{"formula": "BaAu", "sg": "Pnma", "xc": "r²SCAN", "formation energy [eV/atom]": -0.79}